With r2SCAN, we obtain for Hf6N in No. 163 a 5d-projected electron count per Hf site in the occupied bands of 2.9, a mean energy of the filled hafnium 5d states measured from the Fermi level of -1.67 eV, a 2p-projected electron count per N site in the occupied bands of 4.1 and a mean energy of the filled nitrogen 2p states measured from the Fermi level of -5.07 eV.
With HSE06, we obtain for KIn2F8 in C2/m a theoretical band-gap energy of 3.25 eV.